[transition-state theory on HSE06-D3(BJ)//r2SCAN+rVV10] amorphous SiO2 with 4.1 OH per nm², carrying the product of O-H* + CoCp(CO)2 → O-Co(CO)2* + CpH, reaction Co(CO)2* + H2 → Co(CO)(H2)* + CO, 1.45 nm² cell, gas at 10 Pa (remark: not checked against measurements; a lower path may exist; no saddle was found; one patch of a glass that a learned potential made; the precursor's own reaction is doubtful; the slab has a lower form): lg(r_net / s⁻¹) per site, competing pathways excluded, T = 150 °C = -8.1, lg(r_net / s⁻¹) per site, competing pathways excluded, T = 250 °C = -5.6, lg(r_net / s⁻¹) per site, competing pathways excluded, T = 350 °C = -3.9, lg(r_net / s⁻¹) per site, competing pathways excluded, T = 450 °C = -2.7
[transition-state theory on rev-vdW-DF2//r2SCAN+rVV10] TiN(111), with a full layer of O in the places of the next N, and H on one O in three, carrying the product of Ru(chd)(CO)3 → Ru(chd)(CO)2* + CO, H2 adsorbed, in-plane cell area 0.93 nm² (remark: not checked against measurements): Arrhenius desorption activation energy of the intact molecule at 250 °C = 0.03 eV, 150 °C rate constant for desorption as the intact molecule, as log10(k/s⁻¹) = 12.6, 250 °C rate constant for desorption as the intact molecule, as log10(k/s⁻¹) = 12.7, 350 °C rate constant for desorption as the intact molecule, as log10(k/s⁻¹) = 12.7, 450 °C rate constant for desorption as the intact molecule, as log10(k/s⁻¹) = 12.7
[rev-vdW-DF2//r2SCAN+rVV10] bare W(110) slab, reaction [C6H12BO2]* + HfCl4 → Cl* + [C6H12BO2]HfCl3* at a full inhibitor layer of pinacolborane (bound by HBpin → BC6H12O2* + ½ H2; 2.7 per nm²), in-plane cell area 1.48 nm² (remark: not checked against measurements; the top may be a constrained point on the way into the layer): saddle-point energy relative to the isolated reactants = 1.87 eV
[transition-state theory on optB88-vdW//r2SCAN+rVV10] amorphous Al2O3 with 7.2 OH/nm², reaction O-H* + MoO2(acac)2 → O-MoO2(acac)* + Hacac (MoO2(acac)2 = bis(acetylacetonato)dioxomolybdenum) at a full inhibitor layer of bis(dimethylamino)dimethylsilane (bound by SiMe2(NMe2)2 + H* → SiC4H12N* + C2H7N; 1.8 per nm²), 10 Pa gas pressure, 1.11 nm² cell (remark: not checked against measurements; a higher saddle may lie on the way; an unconfirmed saddle; crowded by its periodic images; one patch of a glass that a learned potential made; the slab has a lower form; with estimated vibrations): activation energy of the reaction from the adsorbed state, from the local Arrhenius slope at 250 °C = 0.80 eV, log10 of the rate constant from the adsorbed state in s⁻¹ at 250 °C = 2.4
[HSE06-D3(BJ)//r2SCAN+rVV10] amorphous HfO2 with 6.7 OH/nm², reaction [C3H4F3S]* + HfCl4 → Cl* + [C3H4F3S]HfCl3 at a full inhibitor layer of CF3C2H4SH (bound by CF3C2H4SH + OH* → C3H4SF3* + H2O; 3.3 per nm²), less one molecule per cell,, in-plane cell area 1.19 nm² (remark: not checked against measurements; in the adsorbed product the ligand only bridges to the surface; one patch of a glass that a learned potential made): ΔEr for forming the adsorbed products from the non-interacting reactants = -0.67 eV
[r2SCAN+rVV10] bare Mo(110) slab, reaction CoCp(CO)2 → Co(C5H5)(CO)* + CO* (CoCp(CO)2 = dicarbonyl(cyclopentadienyl)cobalt), in-plane cell area 1.12 nm² (remark: not checked against measurements): ΔE_rxn (separated reactants → adsorbed products, surface annealed) = -4.92 eV
[transition-state theory on optB88-vdW//r2SCAN+rVV10] hydroxylated wurtzite ZnO(0001), with 5.6 bridging OH per nm², MoO2Cl2 adsorbed on a full inhibitor layer of (dimethylamino)trimethylsilane (bound by SiMe3(NMe2) + H* → SiC3H9* + C2H7N; 2.8 per nm²), less one molecule per cell,, 1.44 nm² cell (remark: not checked against measurements; the polar slab has an unscreened field; with estimated vibrations): Arrhenius desorption activation energy of the intact molecule at 400 °C = 2.16 eV, 250 °C rate constant for desorption as the intact molecule, as log10(k/s⁻¹) = -2.3, 400 °C rate constant for desorption as the intact molecule, as log10(k/s⁻¹) = 2.4, 550 °C rate constant for desorption as the intact molecule, as log10(k/s⁻¹) = 5.3
[r2SCAN+rVV10] disordered RuO2 layer on Ru(0001), with 3.8 OH per nm² (a model of ruthenium's native oxide), carrying the product of O-H* + Ru(tmm)(CO)3 → O-Ru(CO)3(tmm·H)*, reaction Ru(CO)3(tmm·H)* + H2 → RuH(CO)3* + tmm·H2, in-plane cell area 1.57 nm² (remark: one patch of a glass that a learned potential made): dTS(H–C) of the bond formed in the reaction = 1.53 Å, dTS(Ru–H) of the bond formed in the reaction = 1.80 Å, H-H distance at the transition state, for a bond that the reaction breaks = 0.96 Å, dTS(Ru–C) of the bond cleaved in the reaction = 3.47 Å, lower bound on the imaginary frequency along the reaction coordinate at the transition state = 1094 cm-1, ZPE(TS) − ZPE(separated reactants) = 0.05 eV
[rev-vdW-DF2//r2SCAN+rVV10] bare Cu(111) slab, reaction HfCp(OMe)3 → Hf(C5H5)(OMe)2* + OMe* (HfCp(OMe)3 = (cyclopentadienyl)trimethoxohafnium) at a full inhibitor layer of acetylacetone (enol) (bound by Hacac → C5H7O2* + ½ H2; 2.7 per nm²), in-plane cell area 1.48 nm² (remark: not checked against measurements; a product has no bond to the surface, and might desorb; the inhibitors move aside, over an unknown barrier): ΔEr for forming the adsorbed products from the non-interacting reactants = -0.67 eV
[transition-state theory on rev-vdW-DF2//r2SCAN+rVV10] Ru(0001) surface covered by a quarter monolayer of oxygen on hcp sites in a (2×2) pattern, MoCl5 adsorbed on a full inhibitor layer of (dimethylamino)trimethylsilane (bound by SiMe3(NMe2) → SiC3H9* + C2H6N*; 1.1 per nm²), 10 Pa gas pressure, 1.76 nm² cell (remark: not checked against measurements; the inhibitors move aside, over an unknown barrier; with estimated vibrations): log10 θeq of the intact molecule at 400 °C, neglecting reactions = 0.0
[transition-state theory on rev-vdW-DF2//r2SCAN+rVV10 (no better than guessing on published processes)] Ge(100)-(2×1), with one H on each dimer atom versus amorphous SiO2 with 4.1 OH per nm², initial uptake of MoOCl4 with no inhibitor, precursor at 10 Pa (remark: this method missed its lab check on sticking probabilities; first steps on ideal surfaces, not a film's selectivity; one patch of a glass that a learned potential made; the slab has a lower form; this approach missed its lab check on selectivity; uptake on H-terminated Ge may be too low): log₁₀[r_uptake(H-terminated Ge)/r_uptake(SiO2)] at 400 °C = -1.9, log₁₀[r_uptake(H-terminated Ge)/r_uptake(SiO2)] at 550 °C = -1.3
[transition-state theory on r2SCAN+rVV10] Cu2O(100) with a bridging OH density of 5.6 nm⁻², as a model of the native oxide on Cu, reaction O-H* + HfCl4 → O-HfCl3* + HCl at a full inhibitor layer of bis(dimethylamino)dimethylsilane (bound by SiMe2(NMe2)2 + H* → SiC4H12N* + C2H7N; 1.4 per nm²), less one molecule per cell,, 10 Pa gas pressure, 1.43 nm² cell (remark: not checked against measurements; from a constrained structure, not a true saddle; the true top may be higher; with estimated vibrations): activation energy of the reaction from the adsorbed state, from the local Arrhenius slope at 250 °C = 0.65 eV, log10 of the rate constant from the adsorbed state in s⁻¹ at 250 °C = 6.8
[RPBE//r2SCAN+rVV10] distorted bare cubic TaN(100) surface, full inhibitor layer of 3-hexyne (bound by hexyne → C6H9* + ½ H2), surface cell area 1.54 nm², 3.2 molecules nm⁻² (remark: r2SCAN+rVV10 missed its lab check on layers' densities and losses; its electronic state is in doubt): layer-averaged reaction energy per molecule = -0.13 eV
[r2SCAN+rVV10] Si(110) covered by a monolayer of hydrogen (one atom bound to each uppermost Si), reaction Si-H* + HfCp(NMe2)3 → Si-Hf(NMe2)3* + CpH (HfCp(NMe2)3 = (cyclopentadienyl)tris(dimethylamido)hafnium), in-plane cell area 1.25 nm² (remark: not checked against measurements): ΔE_rxn (separated reactants → separated products) = 0.85 eV
[transition-state theory on HSE06-D3(BJ)//r2SCAN+rVV10] OH- and NH-terminated β-Si3N4(0001) (6.0 OH/nm², 6.0 NH/nm²), reaction O-[C4H12NSi]* + MoCl5 → O-MoCl4* + [C4H12NSi]Cl at a full inhibitor layer of bis(dimethylamino)dimethylsilane (bound by SiMe2(NMe2)2 + H* → SiC4H12N* + C2H7N; 2.0 per nm²), 10 Pa gas pressure, 1.50 nm² cell (remark: not checked against measurements; an unconfirmed saddle; its electronic state is in doubt; the separated products may be too high; the slab has a lower form; with estimated vibrations): lg(r_net / s⁻¹) per site, competing pathways excluded, T = 250 °C = -32.0, lg(r_net / s⁻¹) per site, competing pathways excluded, T = 400 °C = -25.0, lg(r_net / s⁻¹) per site, competing pathways excluded, T = 550 °C = -20.5
[optB88-vdW//r2SCAN+rVV10] rutile SnO2(110), hydroxylated (terminal OH: 4.7 nm⁻², bridging OH: 4.7 nm⁻²), reaction O-H* + HfCp(NMe2)3 → O-Hf(C5H5)(NMe2)2* + HNMe2 (HfCp(NMe2)3 = (cyclopentadienyl)tris(dimethylamido)hafnium), in-plane cell area 1.29 nm² (remark: not checked against measurements; sensitive to the slab's thickness): ΔEr for forming the adsorbed products from the non-interacting reactants = -1.64 eV, ΔE_rxn (separated reactants → separated products) = -1.18 eV, reaction energy from the separated reactants to the separated products, with the surface annealed = -1.22 eV, by-product desorption energy = 0.45 eV